| compound | space group | theory | result |
|---|---|---|---|
| LuPtP | #187 | r2SCAN | ΔHf -1.42 eV/atom |
| InRe₃Se₄Br₂ | #2 | HSE06 | calculated smallest direct gap 1.90 eV |
| KLuMnSe₃ | #63 | r²SCAN+rVV10 | ΔHf -1.62 eV/atom |
| ScCoAl₂ | #63 | r2SCAN | total magnetic moment per atom 0.00 μB per atom |
| Li2ZrS3 | C2/c | r2SCAN | total magnetic moment per atom 0.00 μB per atom |
| Al₃BC | #194 | PBE | ΔHf -0.10 eV/atom |
| Li₂CdSiO₄ | #31 | HSE06 | calculated smallest direct gap 4.91 eV |
| RaVHO2 | Cmcm | r²SCAN+U+rVV10 | ΔHf -2.12 eV/atom |